monoclinic-phase (001) HfO$_{2}$ on top of a-SiO$_{2}$, O atom (bonded to 2 Hf at 2.05 to 2.09 Å and 1 La at 2.25 Å; bonded to the added La; 2.0 Å into the monoclinic HfO2 from the interface) at an O vacancy with 2 La in place of 2 Hf beside it (charge 0; 0.9 Å into the monoclinic HfO2 from the interface) in a stack / HSE06 (remark: one small model of the interface; includes a wider rearrangement of the stack) / ground-state IAO charge of O: -0.72 e
hydrogenated a-Si containing 10 atomic percent hydrogen (represented by H$_{12}$Si$_{108}$), one H2 molecule / rev-vdW-DF2 on r2SCAN+rVV10 geometries (remark: not checked against measurements; a learned potential made the glass) / solution energy at the most stable site (relative to the free gas, negative if bound, median of 5 cells): -0.01 eV
gas-phase DI channel e⁻ + NbOF → 2e⁻ + NbF⁺ + O / CCSD(T)//ωB97X-D3(BJ) (remark: not checked against measurements; some of this molecule's thresholds have a large triples correction) / E$_{th}$ (thermochemical, 0 K): 15.01 eV
Os [P6$_{3}$/mmc], migration of the hydrogen interstitial, at the highest saddle for diffusion in three dimensions, H next to 3 Os / r²SCAN / minimum H-Os distance: 1.67 Å / distance between the H atom and the closest Os site of the perfect lattice: 1.55 Å / site-to-site distance d for the H jump: 1.69 Å